Computed values

* Cd₄O₂SeS (I4̄, tetragonal): AM05 (remark: doubtful: it includes the strain energy of another functional's geometry) formation energy referenced to the I4̄2d phases of Cd₂OS and Cd₂OSe 2.664 meV per atom